VAlGaInAs4 in Pm, +0.8% uniaxial strain along [100] by DFT (PBEsol) (remark: without LO-TO splitting) → highest optical phonon frequency at Γ 342 cm^-1
Mg4SiGeO8 in P3m1 by r²SCAN+D3(BJ)-ATM (remark: without LO-TO splitting) → highest optical phonon frequency at Γ 959 cm^-1
Al3RhRu2 in Cmmm by DFT (r2SCAN) (remark: without LO-TO splitting) → highest optical phonon frequency at Γ 348 cm^-1
Zn2RhV5 in P-4m2 by DFT (PBEsol) (remark: without LO-TO splitting) → highest optical phonon frequency at Γ 300 cm^-1